- SrMg$_{4}$Ag (space group Pmma, no. 51), (2 1 1)-oriented surface: r2SCAN E$_{surf}$ 0.71 J/m²
- AlSe (space group R3m, no. 160), (11$\bar{2}$0)-oriented surface: r2SCAN+rVV10 E$_{surf}$ 0.87 J/m²
- Gd3Pd2In3 (space group P-62m), (20-21) surface: r2SCAN E$_{surf}$ 1.06 J/m²
- Sc$_{7}$Al$_{8}$WF$_{48}$ (space group R$\bar{3}$, no. 148), (01$\bar{1}$2)-oriented surface: r2SCAN E$_{surf}$ 0.79 J/m²